First-principles data

| Formula | Space group | Case | Method | Mean density of states in a window of roughly ±0.4 eV centred on E$_F$ [states/eV per atom] |
|---|---|---|---|---|
| Al$_2$NbSr$_3$O$_9$ | P-3m1, no. 164 | substitutional La impurity at the Sr site ($\mathrm{La_{Sr}}$) (site 2 of 2), 11.1% La substitution | PBEsol | 0.311 |
| SnPdPtRh | Pmmm, no. 47 | neutral Pd-on-Pt antisite defect ($\mathrm{Pd_{Pt}}$), cell size N$_{atoms}$ = 32 | HISS | 0.582 |